Computed values

At the DFT (PBE) level, InO(OH) (Pmn2_1) shows a formation energy from the elements of -1.4 eV atom⁻¹.
According to r2SCAN+U, TiOF (Pmn2_1) has a formation energy from the elements of -3.4 eV atom⁻¹.
At the r2SCAN meta-GGA level, SrPd4Si4 (P4_2/nmc) shows a formation energy from the elements of -0.6 eV atom⁻¹.
At the r2SCAN+rVV10 level, K5As2O4(N3)3 (P1) shows a formation energy from the elements of -0.8 eV atom⁻¹.
At the r2SCAN+U level, Li4Co3CrO8 (P3m1) shows a formation energy from the elements of -1.8 eV atom⁻¹.
According to r2SCAN meta-GGA, SrAu2F8 (I4/m) has a formation energy from the elements of -2.0 eV atom⁻¹.
At the HSE06 hybrid DFT level, KF (Fm-3m) shows a formation energy from the elements of -2.8 eV atom⁻¹. In experiments on it, the formation enthalpy is -134.5 kcal/mol (from solid metal and gaseous halogen).
According to r2SCAN meta-GGA, KCrSe2 (R3m) has a formation energy from the elements of -1.1 eV atom⁻¹.
At the HSE06 hybrid DFT level, KHfO2F (P4/mmm) shows a formation energy from the elements of -3.1 eV atom⁻¹.
According to r2SCAN+U, RbMoO2 (R-3m) has a formation energy from the elements of -1.8 eV atom⁻¹.
At the r2SCAN+D4 level, CdI2-type HfS2 shows a formation energy from the elements of -1.8 eV atom⁻¹.
At the r2SCAN meta-GGA level, K3Sb7 (P6_3mc) shows a formation energy from the elements of -0.3 eV atom⁻¹.